With WC, we obtain for Pb3SnS4 [R-3m] (remark: doubtful: the gap is so narrow that the bands may be crossed or inverted) a computed band gap of 0.04 eV. Calculations on SnGe₃O₄ [Pm, No. 6] with LDA yield a computed band gap of 0.82 eV. With HSE06, we obtain for Sc₃Se₂S [Immm, No. 71] a computed band gap of 0.00 eV. With HSE06+D3(BJ), we obtain for TiSnS₂Se₂ [Pm, No. 6] (under 4 GPa pressure) a computed band gap of 0.00 eV.